DFT results

single H substituting for one O in amorphous In–Ga oxide of composition In:Ga = 2:1, q = +1, d(H–Ga) = 1.66 Å, d(H–In) = 2.03 Å, d<sub>min</sub>(H···O) = 2.50 Å; r²SCAN (remark: a learned potential made the glass; this method's wavenumbers just missed their lab check); ω<sub>max</sub> of H (harmonic): 1528 cm⁻¹; H Bader charge: -0.48 e